Computed values

With PBEsol, we obtain for BiLiO6Sc2 [R3, no. 146] (25% unlike-species pairs, R3 ordering) an energy measured from that of the R3 ordering with an unlike-pair fraction of 100% of -15.19 meV atom⁻¹.